DFT results

According to LAK on r²SCAN geometries, an In atom (bonded to 6 O; to 5 O without the defect; 3.99 Å from the defect) at interstitial H (charge -1; as H on metal; nearest metals Zn at 1.7 Å, In at 2.2 Å, In at 2.2 Å, Ga at 2.9 Å and In at 3.3 Å) in amorphous InGaZnO4 of low density (4.75 g/cm³) (remark: such values missed their lab check, which had only other elements; a learned potential made the glass; usually not the lowest form at this charge; includes a lasting rearrangement of the glass) has a QCC C_Q for In-115 of 281 MHz. According to transition-state theory on optB88-vdW//r²SCAN+rVV10, RuO4 adsorbed on a full inhibitor layer of pivalic acid (bound by tBuCOOH + OH* → C5H9O2* + H2O; 0.7 per nm²) on methylated amorphous SiO<sub>2</sub> as a model for SiOCH, with 2.8 Si–CH<sub>3</sub> nm⁻² and 1.4 OH nm⁻² (1.45 nm² cell) (remark: not checked against measurements; one patch of a glass that a learned potential made; the slab may have a lower form; with estimated vibrations) has a molecular desorption activation energy from the local Arrhenius slope at 250 °C of 0.60 eV, a base-10 logarithm of the rate constant for desorption of the intact molecule in s⁻¹ at 150 °C of 8.3, a base-10 logarithm of the rate constant for desorption of the intact molecule in s⁻¹ at 250 °C of 9.7 and a base-10 logarithm of the rate constant for desorption of the intact molecule in s⁻¹ at 350 °C of 10.6. At the PBEsol + Landauer transport level, the Σ13 (510)[001] symmetric tilt grain boundary in θ-CuAl2 (remark: the same calculation in r2SCAN missed its lab check on pure metals' clean boundaries; may include another fault beside the boundary; a lower structure may exist) shows a Sharvin-corrected specific resistance of 0.673 fΩ m², an average reflection probability R of 39.5 % and a Landauer conductance per unit cross-sectional area of 0.5859 ×10¹⁵ S/m². At the ωB97M-V without VV10//ωB97X-D3(BJ) level, gaseous BCl(OtBu) (name: (tert-butoxo)chloroboron) shows a μ of 3.11 D. According to hybrid DFT (HSE06), Cd on Si's site in 3C-SiC in F-43m (with the pure elements as reservoirs) (remark: not checked against measurements) has an E<sub>form</sub> (E<sub>F</sub> at midgap) of 6.54 eV, a most stable charge state with the Fermi level at midgap of -1 e, a defect formation energy ΔH<sub>D</sub>,q (q = +1, E<sub>F</sub> = E<sub>V</sub>) of 6.04 eV, a defect formation energy ΔH<sub>D</sub>,q (q = 0, E<sub>F</sub> = E<sub>V</sub>) of 6.63 eV, a defect formation energy ΔH<sub>D</sub>,q (q = -1, E<sub>F</sub> = E<sub>V</sub>) of 7.65 eV and a defect formation energy ΔH<sub>D</sub>,q (q = -2, E<sub>F</sub> = E<sub>V</sub>) of 9.13 eV. At the PBEsol on r²SCAN+rVV10 geometries level, rutile-phase TiO<sub>2</sub> containing 1 Al and 1 Ta in place of Ti atoms per 8 formula units (lowest arrangement found, stress-free, space group Cm, the ideal rutile cell's axes a ≤ b) (remark: this method missed its lab check) shows an optical dielectric constant along the a axis of 6.50, an electronic dielectric constant ε<sub>∞</sub> along b of 6.50 and a clamped-ion dielectric constant in the c direction of 7.51. According to ωB97M-V//ωB97X-D3(BJ), the gas-phase dissociative electron attachment e⁻ + W(iPr)F5 → W(iPr)F4⁻ + F (remark: not checked against measurements) has a thermochemical threshold at 0 K of 2.24 eV. At the LAK on r²SCAN geometries level, an O atom (bonded to 3 Ga; 2.89 Å from the defect) at interstitial H (charge -1; as a hydroxyl; nearest metals Ga at 2.5 Å, Ga at 2.5 Å, Ga at 2.7 Å, Ga at 3.0 Å and Ga at 3.1 Å) in amorphous In-Ga oxide (In:Ga = 1:5) (remark: such values missed their lab check; a learned potential made the glass; metals trap two of the electrons, and in HSE06 such forms are almost never as stable as charge +1; includes a lasting rearrangement of the glass) shows a ¹⁷O quadrupole coupling C_Q (eQV_zz/h) of 6.26 MHz.